DFT-PBEsol run on chalcopyrite copper gallium disulfide [I-42d], ε_biax = +1.5% in the (001) plane, all other strains zero finished: strain energy = 4.712 meV per atom, average in-plane normal stress (+ tensile, − compressive) = 2.663 GPa
GAM run on ordered AlAs0.5Sb0.5 [P-4m2], -0.5% [110] uniaxial strain finished: strain energy = 0.153 meV per atom, uniaxial normal stress (compression negative) = -0.325 GPa